We ran r2SCAN-D4/SMD//B3LYP-D4 on the solution-phase oxidation by HO2⁻ of the Si–Ge linkage in Si(SiH3)2(OH)–GeH3 (a cluster mimicking SiGe, with water as solvent) (reactants plus 3 explicit H2O, etchant conc. 1 M, multistep oxidative route) (remark: this method missed its lab check; ωB97M-V's barriers for Ge and SiGe are far above those from measured etch rates) and found that its Gibbs free energy barrier at 25 °C (largest rise from the reactants or any preceding minimum) is 18.4 kJ mol⁻¹ and its log₁₀(k_TST/s⁻¹) per bond (25 °C, [etchant] = 1 M) is 9.6. We ran PBEsol + Boltzmann transport with a constant relaxation time on Hf3Sb (space group No. 82) (after r2SCAN structural relaxation) (remark: the same calculation in r2SCAN missed its lab check on Hall coefficients for a constant mean free path; so anisotropic that a polycrystal's value can lie far from the mean) and found that its low-field Hall coefficient R0 for H ∥ a at T = 295 K is -19.7 ×10⁻¹⁰ m³/C, its ordinary weak-field Hall coefficient at 295 K with the field along the c axis (negative for electron-like carriers) is 1.31 ×10⁻¹⁰ m³/C and its direction-averaged ordinary low-field Hall coefficient RH at 295 K (negative for electrons) is -12.7 ×10⁻¹⁰ m³/C.